Calculated properties

## single In adatom at a type-A step edge (square microfacet) of Ag(111)
transition-state theory on r2SCAN+rVV10 results
remark: this method missed its lab check on barriers; only a scale, as the barrier is under 3 kT
per-path rate constant for adatom hopping on the terrace at 25 °C: 1.5e+11 s⁻¹
per-path rate constant for adatom hopping on the terrace at 100 °C: 2.1e+11 s⁻¹
per-path rate constant for adatom hopping on the terrace at 250 °C: 3.2e+11 s⁻¹
per-path rate constant for adatom hopping on the terrace at 400 °C: 4.1e+11 s⁻¹

## single Rh adatom at a type-A step edge (square microfacet) of Au(111)
transition-state theory on RPBE with r2SCAN+rVV10's prefactor results
remark: the same calculation in r2SCAN+rVV10 missed its lab check on barriers; the adatom is metastable, as it's lower once it enters or rearranges the surface; only a scale, as the barrier is under 3 kT
per-path rate constant for adatom hopping on the terrace at 400 °C: 9.4e+10 s⁻¹

## a single Al adatom at a close-packed step of Ir(100)
transition-state theory on PBEsol with r2SCAN+rVV10's prefactor results
remark: the same calculation in r2SCAN+rVV10 missed its lab check on barriers
per-path rate constant for adatom hopping on the terrace at 25 °C: 9.2e-07 s⁻¹
per-path rate constant for adatom hopping on the terrace at 100 °C: 0.0059 s⁻¹
per-path rate constant for adatom hopping on the terrace at 250 °C: 130 s⁻¹
per-path rate constant for adatom hopping on the terrace at 400 °C: 33000 s⁻¹

## individual Ru adatom at the Pd(111) B-step with triangular microfacets
transition-state theory on PBEsol results
remark: the same calculation in r2SCAN+rVV10 missed its lab check on barriers; the adatom is metastable, as it's lower once it enters or rearranges the surface; only a scale, as the barrier is under 3 kT
per-path rate constant for adatom hopping on the terrace at 100 °C: 1.9e+11 s⁻¹
per-path rate constant for adatom hopping on the terrace at 250 °C: 3.9e+11 s⁻¹
per-path rate constant for adatom hopping on the terrace at 400 °C: 5.9e+11 s⁻¹